DFT results

gas-phase dissociative electron attachment e⁻ + GeH2Me2 → GeH2Me⁻ + CH3 / PBE0-D3(BJ)//ωB97X-D3(BJ) (remark: not checked against measurements) / thermochemical reaction threshold ΔE(0 K) 1.95 eV